Relaxed structures from a DFT study of these cases:
- a Si vacancy with added 4 H near the interface of HfO2/SiO2 on Si0.75Ge0.25(001) strained to Si
- a Si vacancy near the interface of HfO2/SiO2 on Si0.75Ge0.25(001) strained to Si

They can include metastable forms and reference structures, such as a clean host or a free molecule. Learned potentials proposed many of the starting structures, and made any amorphous part.

A periodic cell (Ge22H8Hf33O130Si99, charge -2), relaxed in r2SCAN:
292
Lattice="10.8885 0 0 0 10.8885 0 1.0626 -0.3853 38.1647" pbc="T T T"
O 2.851 2.769 0.06
O 8.322 8.13 0.11
Si 4.055 3.868 0.23
Si 9.483 9.27 0.212
Si 1.609 1.749 0.339
Si 2.012 7.064 0.307
Si 4.087 9.386 0.293
Si 7.216 6.98 0.417
Si 7.514 1.801 0.503
Si 9.153 3.561 0.504
Ge 2.842 0.056 1.546
Si 0.254 8.139 1.5
Si 8.529 0.052 1.638
Si 5.684 2.777 1.599
Si 3.083 5.511 1.641
Ge 5.603 8.18 1.643
Ge 8.313 5.386 1.74
Ge 0.083 2.751 1.775
Si 4.314 1.378 2.935
Ge 1.574 4.215 3.006
Si 9.825 6.786 2.962
Si 1.532 9.517 2.97
Ge 7.04 9.615 2.982
Si 6.918 4.082 3.131
Si 4.348 6.803 3.117
Si 9.782 1.284 3.18
Ge 8.425 8.15 4.346
Si 5.626 0.05 4.367
Ge 2.955 2.731 4.35
Si 8.353 2.705 4.404
Si 0.212 5.511 4.434
Si 2.924 8.196 4.359
Si 5.658 5.466 4.501
Si 0.276 10.835 4.459
Si 4.293 9.556 5.748
Si 1.608 1.36 5.785
Si 6.995 1.366 5.752
Si 4.274 4.103 5.783
Si 9.732 4.093 5.756
Si 7.054 6.812 5.805
Si 1.579 6.857 5.756
Si 9.766 9.512 5.773
Si 2.98 0.042 7.142
Ge 8.384 -0.002 7.125
Si 0.213 2.725 7.104
Ge 5.625 2.712 7.132
Ge 2.92 5.48 7.15
Si 8.427 5.474 7.147
Si 5.664 8.184 7.107
Ge 11.084 8.146 7.174
Si 9.787 1.362 8.502
Si 1.52 4.099 8.503
Ge 7.02 4.121 8.521
Si 4.335 6.839 8.512
Si 7.023 9.496 8.509
Ge 1.591 9.573 8.543
Si 4.303 1.359 8.566
Si 9.731 6.79 8.594
Si 2.915 2.78 9.832
Si 5.698 -0.033 9.858
Si 11.061 0.003 9.918
Ge 8.412 2.695 9.897
Si 11.099 5.44 9.935
Si 5.658 5.505 9.889
Ge 2.982 8.169 9.948
Si 8.374 8.179 9.93
Si 7.098 1.228 11.241
Si 1.586 1.389 11.153
Si 4.196 4.227 11.195
Si 9.722 4.099 11.284
Si 1.541 6.827 11.321
Si 7.001 6.826 11.289
Si 4.405 9.544 11.285
Si 9.702 9.545 11.354
H 6.207 2.115 12.002
H 4.974 3.344 12.086
Ge 3.018 0.097 12.522
Ge 11.069 2.643 12.552
Ge 8.386 5.495 12.684
Si 2.955 5.55 12.67
Si 11.097 8.197 12.7
Si 8.335 -0.029 12.792
Ge 5.69 8.171 12.759
H 6.296 3.321 13.567
H 5.344 1.947 13.774
Ge 1.609 4.05 13.871
Si 1.674 9.599 13.888
Si 9.764 1.308 14.069
Si 9.774 6.834 14.112
Si 4.234 6.862 14.177
Si 4.223 1.143 14.294
Si 7.161 4.246 14.318
Ge 7.037 9.523 14.358
Si 0.536 0.165 15.31
Si 2.614 2.478 15.282
Si 11.003 5.206 15.251
Si 8.82 2.987 15.387
Si 3.226 8.668 15.373
Si 5.866 5.812 15.502
Si 5.029 10.236 15.53
Si 8.273 7.861 15.643
O 1.464 1.428 15.797
O 9.976 4.059 15.894
O 7.006 6.887 15.979
H 0.895 5.846 16.335
O 3.039 3.316 16.61
O 8.252 2.19 16.706
O 11.195 10.213 16.715
O 2.424 8.545 16.843
O 5.12 5.427 16.907
H 5.295 10.59 16.955
O 8.935 8.092 17.142
Si 1.275 9.334 17.695
O 6.498 3.55 18.045
Si 7.882 2.715 18.188
Si 2.603 3.374 18.161
O 10.054 5.911 18.172
O 1.086 3.975 18.305
Si 5.332 4.645 18.293
Si 9.792 7.498 18.387
O 11.212 8.266 18.457
O 9.233 3.476 18.714
O 2.703 1.892 18.774
O 3.852 4.2 18.822
Si 10.513 4.499 18.843
O 2.001 10.251 18.822
O 7.449 1.501 19.142
O 5.968 5.557 19.474
Si 2.091 0.729 19.698
O 8.988 7.708 19.813
O 0.583 1.235 20.058
O 6.675 10.052 20.14
Si 7.543 0.524 20.414
O 10.724 4.766 20.414
O 9.141 0.233 20.58
Si 6.391 5.165 20.99
O 2.941 0.544 21.054
Si 10.396 1.006 21.216
O 7.83 4.502 21.265
Si 9.193 7.965 21.404
Hf 5.999 8.78 21.473
O 5.284 4.134 21.611
O 6.387 6.636 21.693
O 7.104 1.179 21.813
O 3.251 5.726 21.848
O 10.369 8.923 21.753
Hf 9.716 4.44 22.013
O 4.145 8.2 22.023
O 10.039 2.395 22.051
O 7.856 8.552 22.228
O 2.852 3.115 22.337
O 9.319 6.559 22.265
O 1.549 7.67 22.319
Si 3.89 4.335 22.373
O 11.026 0.25 22.507
Si 3.016 7.163 22.538
O 5.416 10.238 22.736
Hf 3.162 1.015 22.978
O 11.288 4.787 23.324
Hf 0.694 9.21 23.292
O 2.583 9.928 23.447
Hf 7.576 6.621 23.515
Hf 6.606 0.819 23.704
O 4.945 1.939 23.721
O 1.576 1.787 23.9
O 3.845 4.562 24.034
O 6.46 4.991 23.993
Hf 10.431 1.514 24.127
O 8.852 4.849 24.129
O 8.412 1.974 24.166
O 3.347 7.187 24.211
O 5.875 7.598 24.212
Hf 4.434 9.185 24.301
Hf 1.845 3.793 24.353
O 11.459 7.809 24.826
Hf 10.428 6.013 24.904
O 10.635 10.578 24.906
O 8.729 7.444 24.959
O 6.205 10.125 25.069
O 3.71 0.322 25.197
Hf 7.486 3.584 25.18
Hf 5.033 5.91 25.159
O 10.988 3.05 25.429
O 1.376 5.464 25.636
O 6.579 1.657 25.709
Hf 4.516 2.188 25.84
O 2.689 3.003 26.096
O 5.58 4.006 26.119
Hf 2.146 7.303 26.185
O 3.708 8.748 26.2
O 6.693 6.267 26.487
O 3.751 6.012 26.682
O 8.583 9.768 26.695
O 9.793 5.987 26.78
Hf 6.765 -0.254 26.935
O 1.444 0.76 27.026
Hf 8.288 7.592 26.952
O 1.269 9.105 27.035
Hf 10.503 10.401 26.959
O 7.992 3.749 27.068
Hf 3.024 10.468 27.058
O 9.917 1.438 27.203
Hf 0.93 2.698 27.328
O 4.715 0.882 27.506
O 6.509 8.78 27.731
Hf 6.501 4.908 28.053
O 1.931 6.889 28.241
O 9.966 7.945 28.183
O 7.268 1.122 28.362
O 10.379 3.903 28.371
Hf 8.865 2.483 28.536
O 2.22 3.788 28.499
O 4.877 3.708 28.663
Hf 3.381 5.456 28.668
O 8.018 6.163 28.713
Hf 9.949 5.845 28.908
O 5.219 6.39 29.015
O 2.755 9.71 29.031
O 10.61 10.324 29.047
Hf 0.828 8.502 29.142
Hf 5.582 1.879 29.33
O 0.916 1.857 29.52
O 7.287 3.462 29.558
Hf 5.764 8.317 29.552
O 5.403 10.468 29.809
O 3.719 1.494 30.043
O 11.054 6.929 30.28
O 9.268 1.872 30.437
Hf 2.352 2.959 30.364
O 7.379 8.191 30.538
O 2.891 5.111 30.555
Hf 10.891 0.48 30.749
Hf 3.602 10.351 30.673
O 9.527 4.652 30.903
O 4.396 8.46 31.054
O 0.909 9.35 31.056
O 5.841 2.496 31.389
Hf 7.913 3.23 31.547
O 1.945 0.843 31.761
O 1.045 3.671 31.819
Si 10.565 4.485 32.121
Si 7.703 8.393 32.105
O 3.494 3.366 32.233
O 7.066 4.92 32.229
Hf 11.156 7.855 32.305
O 9.87 0.087 32.442
O 2.381 7.198 32.425
O 9.163 7.832 32.374
O 7.453 9.942 32.474
Hf 2.5 5.168 32.624
Si 4.83 2.589 32.668
O 7.791 1.695 32.786
O 11.224 5.797 32.785
O 6.492 7.58 32.922
O 3.207 9.824 32.862
O 4.261 1.102 33.035
Si 8.396 0.238 33.084
Si 2.746 0.463 33.148
O 4.718 5.931 33.1
Hf 4.044 7.937 33.12
O 9.747 3.57 33.221
Si 6.368 5.925 33.25
O 5.439 3.306 34.002
O 11.188 8.712 34.093
O 1.921 0.77 34.464
O 2.437 5.178 34.585
O 8.251 0.052 34.706
O 7.181 5.822 34.66
Si 9.972 3.419 34.885
O 3.408 7.593 34.976
O 11.502 2.87 35.209
O 8.779 2.49 35.416
O 9.631 4.9 35.42
O 9.252 7.455 35.392
O 3.482 2.533 35.47
Si 5.109 2.789 35.534
Si 10.75 8.126 35.527
Si 1.952 1.949 35.591
Si 8.482 6.047 35.624
Si 2.434 6.43 35.609
Si 7.797 1.223 35.726
O 6.185 1.552 35.665
O 11.811 6.955 35.87
O 5.445 3.788 36.777
O 10.818 9.198 36.771
O 1.864 1.257 37.048
O 2.842 5.861 37.074
O 7.868 5.972 37.121
O 8.124 0.754 37.222
H 5.804 9.569 37.248
H 10.71 3.61 37.346
O 4.034 7.907 37.966

A periodic cell (Ge22H8Hf33O130Si99, charge -2), relaxed in r2SCAN:
292
Lattice="10.8885 0 0 0 10.8885 0 1.0626 -0.3853 38.1647" pbc="T T T"
O 2.831 2.774 0.052
O 8.301 8.143 0.101
Si 4.035 3.872 0.22
Si 9.463 9.281 0.2
Si 1.585 1.758 0.328
Si 1.987 7.07 0.295
Si 4.057 9.398 0.278
Si 7.195 6.992 0.404
Si 7.489 1.815 0.483
Si 9.13 3.583 0.482
Ge 2.817 0.065 1.542
Si 0.231 8.147 1.495
Si 8.496 0.063 1.624
Si 5.662 2.781 1.596
Si 3.059 5.517 1.631
Ge 5.577 8.194 1.627
Ge 8.291 5.399 1.733
Ge 0.057 2.769 1.76
Si 4.29 1.385 2.936
Ge 1.551 4.222 2.996
Si 9.8 6.799 2.962
Si 1.507 9.527 2.966
Ge 7.008 9.63 2.966
Si 6.899 4.091 3.126
Si 4.324 6.814 3.104
Si 9.752 1.3 3.162
Ge 8.395 8.176 4.339
Si 5.603 0.055 4.375
Ge 2.927 2.742 4.353
Si 8.331 2.719 4.42
Si 0.197 5.519 4.435
Si 2.901 8.203 4.366
Si 0.238 -0.04 4.451
Si 5.636 5.472 4.499
Si 1.562 1.376 5.777
Si 6.97 1.376 5.761
Si 4.253 4.109 5.785
Si 9.722 4.107 5.768
Si 7.024 6.84 5.792
Si 1.563 6.858 5.768
Si 9.739 9.524 5.774
Si 4.27 9.553 5.76
Ge 8.361 0.001 7.141
Si 2.938 0.059 7.136
Ge 5.606 2.732 7.146
Si 11.083 2.737 7.136
Si 8.402 5.506 7.139
Si 5.641 8.188 7.137
Ge 2.904 5.481 7.176
Ge 11.065 8.158 7.179
Si 9.759 1.373 8.521
Si 1.517 4.095 8.544
Ge 7.022 4.141 8.513
Si 7.001 9.5 8.53
Si 4.283 1.355 8.557
Si 4.324 6.831 8.555
Si 9.714 6.805 8.603
Ge 1.567 9.581 8.552
Si 5.71 0.023 9.846
Si 11.039 0.019 9.935
Ge 8.329 2.67 9.903
Si 2.936 2.774 9.87
Si 11.072 5.441 9.946
Si 5.656 5.473 9.937
Si 8.351 8.195 9.948
Ge 2.972 8.193 9.966
Si 6.474 1.812 11.116
Si 1.581 1.39 11.168
Si 9.681 4.078 11.266
Si 4.211 4.192 11.27
Si 6.995 6.829 11.309
Si 1.494 6.866 11.318
Si 4.421 9.579 11.269
Si 9.656 9.58 11.384
H 7.351 0.893 12.315
H 4.805 3.462 12.409
Ge 3.018 0.095 12.538
Ge 11.061 2.655 12.551
Si 2.915 5.594 12.642
Ge 8.387 5.487 12.696
Si 11.063 8.229 12.701
Ge 5.678 8.187 12.764
Si 8.413 -0.115 13.009
H 6.463 3.181 13.41
H 5.458 1.814 13.611
Ge 1.613 4.055 13.866
Si 1.675 9.581 13.892
Si 9.836 1.322 14.134
Si 9.784 6.837 14.107
Si 4.234 6.857 14.171
Si 4.302 1.158 14.255
Si 7.155 4.165 14.271
Ge 7.019 9.441 14.442
Si 0.607 0.179 15.329
Si 2.696 2.5 15.253
Si 11.017 5.213 15.256
Si 8.84 2.999 15.401
Si 3.232 8.655 15.384
Si 5.852 5.729 15.469
Si 5.019 10.243 15.549
Si 8.259 7.78 15.659
O 1.631 1.374 15.793
O 9.972 4.092 15.92
O 7.076 6.7 15.973
H 0.911 5.859 16.337
O 3.068 3.342 16.598
O 8.267 2.199 16.719
O 11.229 10.246 16.74
O 5.099 5.389 16.887
O 2.427 8.537 16.855
H 5.258 10.608 16.977
O 8.912 8.057 17.154
Si 1.286 9.333 17.708
Si 2.618 3.366 18.144
O 6.511 3.557 18.058
Si 7.893 2.721 18.197
O 10.075 5.906 18.184
O 1.098 3.96 18.299
Si 5.33 4.64 18.286
Si 9.792 7.488 18.391
O 11.202 8.274 18.457
O 2.714 1.875 18.742
O 9.245 3.473 18.734
O 3.858 4.185 18.832
Si 10.532 4.49 18.843
O 2.016 10.23 18.851
O 7.453 1.506 19.148
O 5.958 5.569 19.462
Si 2.106 0.729 19.687
O 8.989 7.698 19.819
O 0.6 1.244 20.051
O 6.688 10.051 20.137
Si 7.557 0.523 20.411
O 10.748 4.759 20.416
O 9.156 0.235 20.569
O 2.96 0.561 21.046
Si 6.389 5.175 20.974
Si 10.409 1.012 21.203
O 7.831 4.517 21.254
Si 9.194 7.966 21.406
Hf 6.003 8.783 21.466
O 5.286 4.141 21.604
O 6.384 6.643 21.685
O 7.121 1.172 21.815
O 3.252 5.734 21.839
O 10.363 8.932 21.755
O 10.041 2.397 22.044
Hf 9.718 4.443 21.999
O 4.148 8.208 22.027
O 7.855 8.551 22.229
O 2.852 3.123 22.331
O 9.326 6.562 22.27
O 1.55 7.678 22.31
Si 3.892 4.342 22.363
O 11.042 0.259 22.495
Si 3.015 7.169 22.531
O 5.418 10.243 22.73
Hf 3.163 1.023 22.967
O 11.285 4.79 23.317
Hf 0.696 9.218 23.285
O 2.586 9.936 23.441
Hf 7.574 6.621 23.507
Hf 6.606 0.822 23.699
O 4.944 1.944 23.715
O 1.58 1.795 23.896
O 3.845 4.569 24.024
O 6.458 4.992 23.988
Hf 10.433 1.522 24.112
O 8.85 4.851 24.125
O 8.413 1.979 24.163
O 3.344 7.191 24.205
O 5.873 7.6 24.206
Hf 1.845 3.802 24.343
Hf 4.435 9.187 24.289
O 11.457 7.816 24.818
Hf 10.424 6.02 24.892
O 10.631 10.586 24.894
O 8.724 7.448 24.952
O 6.206 10.128 25.062
O 3.712 0.328 25.193
Hf 7.487 3.588 25.173
Hf 5.03 5.914 25.151
O 10.988 3.055 25.42
O 1.372 5.47 25.627
O 6.579 1.66 25.705
Hf 4.517 2.193 25.836
O 2.691 3.008 26.086
O 5.578 4.009 26.114
Hf 2.144 7.309 26.175
O 3.706 8.755 26.191
O 6.689 6.271 26.481
O 3.748 6.016 26.674
O 8.582 9.772 26.686
O 9.79 5.992 26.769
Hf 6.768 -0.249 26.927
Hf 8.285 7.595 26.942
Hf 10.501 10.408 26.947
O 1.442 0.766 27.015
O 1.266 9.111 27.026
Hf 3.021 10.473 27.048
O 7.989 3.754 27.063
O 9.914 1.444 27.196
Hf 0.927 2.704 27.316
O 4.709 0.889 27.501
O 6.505 8.787 27.722
Hf 6.497 4.912 28.045
O 1.927 6.895 28.232
O 9.963 7.949 28.174
O 7.264 1.126 28.357
O 10.377 3.908 28.362
Hf 8.862 2.489 28.527
O 2.216 3.793 28.488
O 4.872 3.712 28.655
Hf 3.376 5.461 28.657
O 8.014 6.166 28.704
Hf 9.946 5.85 28.897
O 5.214 6.395 29.007
O 2.751 9.715 29.022
O 10.605 10.33 29.035
Hf 0.824 8.508 29.131
Hf 5.577 1.884 29.324
O 0.91 1.861 29.509
Hf 5.756 8.323 29.541
O 7.281 3.466 29.55
O 5.397 10.474 29.803
O 3.713 1.5 30.036
O 11.049 6.936 30.271
O 9.264 1.88 30.429
Hf 2.345 2.964 30.354
O 2.883 5.118 30.545
O 7.371 8.194 30.526
Hf 10.884 0.486 30.738
Hf 3.596 10.357 30.665
O 9.518 4.66 30.89
O 4.389 8.465 31.045
O 0.904 9.356 31.046
O 5.832 2.504 31.381
Hf 7.906 3.236 31.537
O 1.936 0.85 31.752
O 1.036 3.678 31.806
Si 10.556 4.494 32.107
Si 7.694 8.398 32.093
O 3.484 3.373 32.223
O 7.057 4.927 32.218
Hf 11.147 7.862 32.293
O 9.862 0.09 32.431
O 2.371 7.206 32.415
O 9.154 7.837 32.364
O 7.444 9.947 32.46
Hf 2.49 5.176 32.612
Si 4.819 2.597 32.659
O 7.783 1.7 32.774
O 11.215 5.803 32.774
O 6.482 7.586 32.911
O 3.199 9.832 32.853
O 4.251 1.111 33.029
Si 8.387 0.243 33.07
Si 2.737 0.47 33.138
O 4.707 5.937 33.088
Hf 4.035 7.944 33.109
O 9.735 3.578 33.205
Si 6.357 5.931 33.238
O 5.425 3.317 33.992
O 11.177 8.72 34.082
O 1.909 0.775 34.453
O 2.424 5.185 34.573
O 7.168 5.829 34.649
O 8.239 0.058 34.692
Si 9.957 3.427 34.868
O 3.397 7.599 34.965
O 11.486 2.877 35.194
O 8.762 2.5 35.397
O 9.619 4.908 35.405
O 9.239 7.463 35.38
O 3.466 2.541 35.46
Si 5.093 2.796 35.522
Si 10.738 8.134 35.514
O 6.168 1.558 35.648
Si 1.937 1.956 35.578
Si 8.47 6.054 35.611
Si 2.42 6.437 35.596
Si 7.781 1.232 35.705
O 11.798 6.964 35.86
O 5.429 3.791 36.768
O 10.802 9.207 36.759
O 1.843 1.266 37.036
O 2.826 5.865 37.062
O 7.856 5.979 37.108
O 8.106 0.767 37.203
H 5.77 9.584 37.232
H 10.687 3.628 37.324
O 4.006 7.916 37.954

A periodic cell (Ge22H8Hf33O130Si99, charge -1, net moment 1 μB), relaxed in r2SCAN:
292
Lattice="10.8885 0 0 0 10.8885 0 1.0626 -0.3853 38.1647" pbc="T T T"
O 2.85 2.766 0.061
O 8.321 8.13 0.111
Si 4.055 3.865 0.227
Si 9.483 9.269 0.208
Si 1.607 1.747 0.335
Si 2.01 7.061 0.304
Si 4.084 9.384 0.285
Si 7.216 6.979 0.412
Si 7.514 1.8 0.497
Si 9.153 3.564 0.495
Ge 2.841 0.054 1.541
Si 0.254 8.138 1.498
Si 8.527 0.05 1.637
Si 5.684 2.775 1.597
Si 3.081 5.508 1.639
Ge 5.601 8.179 1.636
Ge 8.315 5.386 1.736
Ge 0.081 2.752 1.77
Si 4.312 1.376 2.932
Ge 1.572 4.212 3.002
Si 9.824 6.786 2.96
Si 1.531 9.518 2.966
Ge 7.036 9.613 2.975
Si 6.919 4.083 3.127
Si 4.347 6.803 3.112
Si 9.78 1.286 3.176
Ge 2.952 2.732 4.348
Ge 8.421 8.153 4.344
Si 5.626 0.047 4.365
Si 8.352 2.707 4.407
Si 0.213 5.51 4.432
Si 2.922 8.197 4.358
Si 5.659 5.465 4.5
Si 0.275 10.836 4.458
Si 4.292 9.555 5.747
Si 1.607 1.362 5.784
Si 6.994 1.365 5.751
Si 4.272 4.103 5.78
Si 9.733 4.094 5.757
Si 7.053 6.814 5.802
Si 1.579 6.856 5.754
Si 9.763 9.513 5.771
Si 2.977 0.041 7.145
Ge 8.383 0 7.127
Si 0.214 2.727 7.107
Ge 5.625 2.713 7.132
Si 5.665 8.185 7.11
Ge 2.92 5.481 7.151
Si 8.424 5.474 7.15
Ge 11.083 8.146 7.172
Si 9.786 1.366 8.504
Si 1.521 4.1 8.506
Ge 7.018 4.119 8.521
Si 4.334 6.84 8.514
Si 7.023 9.497 8.511
Ge 1.587 9.572 8.542
Si 4.303 1.361 8.566
Si 9.731 6.792 8.594
Si 2.916 2.781 9.836
Si 5.699 -0.03 9.861
Si 11.063 0.004 9.922
Ge 8.41 2.699 9.901
Si 11.1 5.442 9.938
Si 5.659 5.503 9.893
Si 8.373 8.181 9.935
Ge 2.978 8.172 9.95
Si 7.096 1.232 11.245
Si 1.588 1.391 11.157
Si 4.195 4.228 11.199
Si 9.723 4.102 11.286
Si 1.539 6.832 11.324
Si 7.001 6.827 11.291
Si 4.404 9.547 11.285
Si 9.702 9.545 11.359
H 6.204 2.117 12.006
H 4.968 3.349 12.097
Ge 3.021 0.101 12.529
Ge 11.071 2.647 12.556
Ge 8.387 5.5 12.691
Si 2.952 5.553 12.671
Si 11.098 8.2 12.705
Si 8.335 -0.026 12.797
Ge 5.69 8.172 12.759
H 6.296 3.326 13.558
H 5.355 1.947 13.783
Ge 1.608 4.053 13.875
Si 1.676 9.601 13.891
Si 9.764 1.314 14.071
Si 9.776 6.841 14.118
Si 4.235 6.863 14.176
Si 4.229 1.149 14.299
Si 7.159 4.246 14.318
Ge 7.033 9.524 14.358
Si 0.537 0.169 15.311
Si 2.616 2.482 15.287
Si 11.004 5.21 15.259
Si 8.818 2.991 15.393
Si 3.228 8.668 15.378
Si 5.866 5.814 15.504
Si 5.031 10.24 15.539
Si 8.269 7.866 15.648
O 1.471 1.426 15.801
O 9.973 4.065 15.897
O 7.007 6.886 15.981
H 0.895 5.848 16.344
O 3.038 3.325 16.612
O 8.25 2.196 16.712
O 11.19 10.212 16.711
O 2.422 8.546 16.844
O 5.117 5.43 16.907
H 5.298 10.592 16.965
O 8.929 8.102 17.146
Si 1.27 9.335 17.692
O 6.495 3.554 18.053
Si 7.881 2.723 18.192
Si 2.6 3.384 18.162
O 10.046 5.919 18.175
O 1.083 3.984 18.303
Si 5.329 4.651 18.294
Si 9.787 7.506 18.39
O 11.209 8.271 18.46
O 9.231 3.484 18.72
O 2.698 1.902 18.776
O 3.849 4.209 18.826
Si 10.511 4.507 18.841
O 1.996 10.258 18.814
O 7.454 1.509 19.149
O 5.966 5.567 19.473
Si 2.079 0.735 19.685
O 8.985 7.721 19.818
O 0.57 1.239 20.049
O 6.667 10.065 20.151
Si 7.534 0.539 20.423
O 10.727 4.774 20.414
O 9.128 0.241 20.61
O 2.929 0.544 21.044
Si 6.388 5.174 20.987
Si 10.396 1.013 21.218
O 7.828 4.515 21.268
Si 9.188 7.975 21.408
Hf 5.997 8.787 21.475
O 5.282 4.141 21.609
O 6.381 6.646 21.692
O 7.079 1.2 21.817
O 3.247 5.738 21.836
O 10.358 8.938 21.767
Hf 9.716 4.449 22.006
O 4.147 8.211 22.048
O 10.041 2.403 22.058
O 7.848 8.559 22.234
O 2.849 3.121 22.331
O 9.318 6.568 22.267
O 1.548 7.681 22.318
Si 3.885 4.345 22.361
O 11.047 0.264 22.503
Si 3.011 7.168 22.539
O 5.397 10.255 22.742
Hf 3.149 1.014 22.955
O 11.289 4.796 23.323
Hf 0.693 9.217 23.295
Hf 7.575 6.622 23.512
O 2.585 9.936 23.456
Hf 6.585 0.829 23.703
O 4.91 1.938 23.742
O 1.59 1.794 23.904
O 3.837 4.576 24.021
O 6.464 4.989 23.99
Hf 10.435 1.521 24.123
O 8.856 4.85 24.128
O 8.411 1.968 24.17
O 3.342 7.188 24.214
O 5.874 7.597 24.219
Hf 1.843 3.807 24.346
Hf 4.436 9.178 24.296
O 11.46 7.812 24.829
Hf 10.426 6.018 24.904
O 10.633 10.585 24.901
O 8.728 7.441 24.961
O 6.215 10.128 25.062
O 3.714 0.317 25.219
Hf 7.497 3.588 25.18
Hf 5.034 5.904 25.155
O 10.996 3.051 25.427
O 1.375 5.463 25.638
O 6.58 1.655 25.71
Hf 4.532 2.18 25.872
O 2.709 2.996 26.075
O 5.582 3.994 26.104
Hf 2.152 7.3 26.181
O 3.712 8.752 26.198
O 6.697 6.255 26.489
O 3.754 6.006 26.677
O 8.595 9.758 26.692
O 9.789 5.981 26.779
Hf 6.801 -0.26 26.927
O 1.451 0.757 27.017
Hf 8.292 7.575 26.954
O 1.275 9.102 27.035
Hf 10.514 10.402 26.957
O 7.993 3.741 27.071
Hf 3.019 10.458 27.068
O 9.921 1.435 27.201
Hf 0.935 2.696 27.326
O 4.699 0.873 27.514
O 6.495 8.792 27.724
Hf 6.506 4.899 28.058
O 1.941 6.888 28.239
O 9.968 7.933 28.187
O 7.265 1.117 28.358
O 10.386 3.897 28.367
Hf 8.872 2.479 28.541
O 2.233 3.777 28.488
O 4.895 3.668 28.634
Hf 3.378 5.453 28.663
O 8.019 6.156 28.715
Hf 9.951 5.838 28.916
O 5.221 6.375 29.013
O 2.764 9.705 29.033
O 10.615 10.318 29.04
Hf 0.83 8.495 29.144
Hf 5.592 1.868 29.359
O 0.92 1.85 29.511
O 7.295 3.454 29.565
Hf 5.762 8.311 29.553
O 5.408 10.467 29.82
O 3.724 1.49 30.051
O 11.064 6.919 30.277
O 9.275 1.866 30.436
Hf 2.353 2.952 30.365
O 2.898 5.097 30.547
O 7.379 8.186 30.53
Hf 10.895 0.473 30.75
Hf 3.606 10.346 30.682
O 9.533 4.65 30.896
O 4.398 8.453 31.05
O 0.91 9.343 31.052
O 5.845 2.49 31.395
Hf 7.923 3.226 31.557
O 1.943 0.839 31.76
O 1.048 3.667 31.815
Si 10.569 4.484 32.117
Si 7.706 8.385 32.1
O 3.496 3.36 32.232
O 7.066 4.914 32.226
Hf 11.159 7.85 32.309
O 9.874 0.078 32.438
O 2.386 7.193 32.421
O 9.166 7.822 32.363
O 7.457 9.933 32.468
Hf 2.506 5.164 32.625
Si 4.828 2.582 32.673
O 7.795 1.685 32.783
O 11.228 5.793 32.783
O 6.493 7.573 32.914
O 3.205 9.818 32.858
O 4.259 1.094 33.033
Si 8.4 0.228 33.083
Si 2.744 0.457 33.15
O 4.718 5.925 33.097
Hf 4.047 7.932 33.124
O 9.743 3.567 33.212
Si 6.368 5.919 33.248
O 5.439 3.301 34.002
O 11.188 8.709 34.091
O 1.919 0.763 34.464
O 2.436 5.173 34.583
O 8.252 0.044 34.703
O 7.18 5.819 34.657
Si 9.97 3.415 34.878
O 3.407 7.586 34.974
O 11.501 2.867 35.201
O 8.777 2.485 35.407
O 9.631 4.896 35.412
O 9.251 7.452 35.388
O 3.481 2.527 35.467
Si 5.109 2.783 35.535
Si 10.749 8.123 35.526
Si 1.95 1.946 35.588
Si 8.482 6.043 35.62
Si 2.431 6.424 35.608
Si 7.797 1.218 35.721
O 6.185 1.546 35.663
O 11.809 6.952 35.868
O 5.444 3.783 36.776
O 10.817 9.197 36.768
O 1.859 1.257 37.046
O 2.84 5.855 37.072
O 7.87 5.968 37.117
O 8.126 0.752 37.217
H 5.8 9.568 37.24
H 10.71 3.611 37.337
O 4.032 7.903 37.963
